First-principles data

Formula; Space group; System; Method; Result; measured
Ni5CuSb2; R3m; R3m order with 25% unlike pairs; DFT-r2SCAN; "density 9.153 g/cm³; mean distance to the nearest neighbour 2.474 Å; lattice constant a 4.065 Å; lattice constant c 45.67 Å"; -
PtGa; R-3m; -; DFT-r2SCAN; calculated band gap 0.00 eV; PtGa (B20, P213): band gap 0 eV (a metal, no gap)